First-principles data

We ran DFT-HSE06 on the F–Sn complex (F_i–Sn_Si) in low quartz (silica) (remark: Sn_Si–F_i can rearrange into a lower defect; F_i can rearrange into a lower defect) and found that its E_bind for Sn_Si^{0} + F_i^{0} ⇌ (Sn_Si-F_i)^{0} (positive means attraction) is 0.50 eV.
We ran DFT-HSE06 on Ti on Al's site next to interstitial H in α-Al2O3 (R-3c) and found that its E_bind for Ti_Al^{1+} + H_i^{1+} ⇌ (Ti_Al-H_i)^{2+} (positive means attraction) is -0.40 eV, its E_bind for Ti_Al^{0} + H_i^{1+} ⇌ (Ti_Al-H_i)^{1+} (positive means attraction) is 0.12 eV, its E_bind for Ti_Al^{0} + H_i^{0} ⇌ (Ti_Al-H_i)^{0} (positive means attraction) is 2.01 eV, its E_bind for Ti_Al^{0} + H_i^{1-} ⇌ (Ti_Al-H_i)^{1-} (positive means attraction) is 1.35 eV and its E_bind for Ti_Al^{1-} + H_i^{1-} ⇌ (Ti_Al-H_i)^{2-} (positive means attraction) is 0.45 eV.
We ran DFT-HSE06 on Ca on Hf's site next to In on Hf's site in monoclinic HfO2 (P21/c) (remark: the host may rearrange around Ca_Hf–In_Hf(0); the host may rearrange around Ca_Hf(0); the host may rearrange around In_Hf(+1)) and found that its E_bind for Fermi level at the host's own trapped hole's level (positive means attraction) is 0.67 eV.
When B on C's site next to S on C's site in 4H-SiC (P63mc) is calculated with DFT-HSE06, the E_bind for B_C^{1-} + S_C^{2+} ⇌ (B_C-S_C)^{1+} (positive means attraction) is 1.00 eV, the E_bind for B_C^{1-} + S_C^{1+} ⇌ (B_C-S_C)^{0} (positive means attraction) is 0.63 eV and the E_bind for B_C^{1-} + S_C^{0} ⇌ (B_C-S_C)^{1-} (positive means attraction) is 0.34 eV.